{"formula": "amorphous HfO2 with 6.7 F per nm²", "case": "tricarbonyl(2,3-dimethylbutadiene)ruthenium adsorbed, 1.19 nm² cell", "xc": "HSE06-D3(BJ)//r²SCAN+rVV10", "remark": "not checked against measurements; one patch of a glass that a learned potential made; the slab has a lower form", "adsorption energy for molecular (undissociated) adsorption, negative if favourable [eV]": -1.25}
{"formula": "pristine Cu(100)", "case": "reaction Ru(EtCp)2 → C14H17Ru* + H* (by C-H scission; Ru(EtCp)2 = bis(ethylcyclopentadienyl)ruthenium) at a full inhibitor layer of butanethiol (bound by BuSH → C4H9S* + ½ H2; 5.9 per nm²), 1.01 nm² cell, gas at 10 Pa", "xc": "transition-state theory on optB88-vdW//r²SCAN+rVV10", "remark": "not checked against measurements; a surface atom is drawn up, over an unknown barrier; from a constrained structure, not a true saddle; its electronic state is in doubt; with estimated vibrations", "log10 of the probability of reaction per gas-surface collision at 250 °C": -36.1}
{"formula": "pristine W(110)", "case": "dimethylbis(methylcyclopentadienyl)hafnium adsorbed on a full inhibitor layer of bis(dimethylamino)dimethylsilane (bound by SiMe2(NMe2)2 → SiC4H12N* + C2H6N*; 1.3 per nm²), 1.48 nm² cell, gas at 10 Pa", "xc": "transition-state theory on optB88-vdW//r²SCAN+rVV10", "remark": "not checked against measurements; with estimated vibrations", "log10 of the equilibrium fractional coverage by the intact molecule at 250 °C, ignoring reactions": -7.3}
{"formula": "methylated a-SiO2 slab modeling SiOCH, bearing 2.8 Si-CH3 groups and 1.4 OH groups per nm²", "case": "reaction AlH3(NMe3) → AlH3* + NMe3 (AlH3(NMe3) = trihydrido(trimethylamine)aluminium) at a full inhibitor layer of (dimethylamino)trimethylsilane (bound by SiMe3(NMe2) + H* → SiC3H9* + C2H7N; 0.7 per nm²), 1.45 nm² cell", "xc": "HSE06-D3(BJ)//r²SCAN+rVV10", "remark": "not checked against measurements; one patch of a glass that a learned potential made; the slab may have a lower form", "energy of the adsorbed products relative to the separated reactants [eV]": 0.16, "reaction energy from the separated reactants to the separated products [eV]": 0.57}
{"formula": "a-Si3N4 slab terminated by NH2 (4.3 nm⁻²) and NH (4.3 nm⁻²)", "case": "reaction Ru(tmm)(CO)3 → Ru(tmm)(CO)2* + CO (Ru(tmm)(CO)3 = tricarbonyl(trimethylenemethane)ruthenium) at a full inhibitor layer of pinacolborane (bound by HBpin + H* → BC6H12O2* + H2; 1.7 per nm²), less one molecule per cell,, 1.16 nm² cell, gas at 10 Pa", "xc": "transition-state theory on optB88-vdW//r²SCAN+rVV10", "remark": "not checked against measurements; its edge-sharing tetrahedra may be unusually reactive; one patch of a glass that a learned potential made; the slab has a lower form; with estimated vibrations", "EA (Arrhenius) for volatile product desorption at 250 °C [eV]": 0.33, "log10 of the desorption rate constant of the gaseous product in s⁻¹ at 250 °C": 11.0}
{"formula": "amorphous Al2O3 with 7.2 OH per nm²", "case": "reaction O-[C3H9Si]* + InMe3 → O-InMe2* + [C3H9Si]Me (InMe3 = trimethylindium) at a full inhibitor layer of (dimethylamino)trimethylsilane (bound by SiMe3(NMe2) + H* → SiC3H9* + C2H7N; 2.7 per nm²), less one molecule per cell,, 1.11 nm² cell, gas at 10 Pa", "xc": "transition-state theory on rev-vdW-DF2//r²SCAN+rVV10", "remark": "not checked against measurements; one patch of a glass that a learned potential made; the slab has a lower form; with estimated vibrations", "base-10 logarithm of the per-site net rate in s⁻¹ at 150 °C, assuming no competing reactions": -27.8, "base-10 logarithm of the per-site net rate in s⁻¹ at 250 °C, assuming no competing reactions": -23.0, "base-10 logarithm of the per-site net rate in s⁻¹ at 350 °C, assuming no competing reactions": -19.8}
{"formula": "pristine Ru(0001)", "case": "tetrakis(dimethylamido)hafnium adsorbed on a full inhibitor layer of p-toluidine (bound by toluidine → C7H8N* + ½ H2; 1.9 per nm²), less one molecule per cell,, 1.57 nm² cell", "xc": "transition-state theory on optB88-vdW//r²SCAN+rVV10", "remark": "not checked against measurements; with estimated vibrations", "activation energy of non-dissociative desorption at 250 °C (Arrhenius) [eV]": 2.01, "150 °C rate constant for desorption as the intact molecule, as log10(k/s⁻¹)": -0.4, "250 °C rate constant for desorption as the intact molecule, as log10(k/s⁻¹)": 4.2, "350 °C rate constant for desorption as the intact molecule, as log10(k/s⁻¹)": 7.3}
{"formula": "Co(0001) precovered with one monolayer of H in threefold fcc hollows", "case": "reaction Ru(tmm)(CO)3 → Ru(tmm)(CO)2* + CO* (Ru(tmm)(CO)3 = tricarbonyl(trimethylenemethane)ruthenium), 0.84 nm² cell", "xc": "optB88-vdW//r²SCAN+rVV10", "remark": "not checked against measurements", "adsorbed-product state energy with respect to the isolated reactants (with annealing of the surface) [eV]": 0.41}
{"formula": "wurtzite CoO(0001) with 5.7 bridging OH per nm² (a model of cobalt's native oxide)", "case": "reaction O-H* + Hf(NMe2)4 → O-Hf(NMe2)3* + HNMe2 (Hf(NMe2)4 = tetrakis(dimethylamido)hafnium) at a full inhibitor layer of bis(dimethylamino)dimethylsilane (bound by SiMe2(NMe2)2 + H* → SiC4H12N* + C2H7N; 2.8 per nm²), less one molecule per cell,, 1.40 nm² cell", "xc": "optB88-vdW//r²SCAN+rVV10", "remark": "not checked against measurements; this method nearly closes the oxide's gap", "energy of the adsorbed products relative to the separated reactants [eV]": -0.72, "reaction energy from the separated reactants to the separated products [eV]": -0.47}
{"formula": "bare TiN(100) surface", "case": "H2 adsorbed on a full inhibitor layer of acetic acid (bound by AcOH → C2H3O2* + ½ H2; 5.6 per nm²), 1.78 nm² cell", "xc": "r²SCAN+rVV10", "d(H_ads–O_surf), shortest [Å]": 2.81, "adsorbate net charge from Bader analysis [e]": 0.00}
{"formula": "clean TiN(100) vs. a-SiO2 with 4.1 OH/nm²", "case": "initial uptake of hydridodimethylaluminium with no inhibitor, precursor at 10 Pa", "xc": "transition-state theory on rev-vdW-DF2//r²SCAN+rVV10 (no better than guessing on published processes)", "remark": "this method missed its lab check on sticking probabilities; first steps on ideal surfaces, not a film's selectivity; one patch of a glass that a learned potential made; the slab has a lower form; this approach missed its lab check on selectivity; uptake on TiN(100) may be too high", "log10(rate on TiN(100) / rate on SiO2) at 150 °C": 0.0, "log10(rate on TiN(100) / rate on SiO2) at 250 °C": 0.0}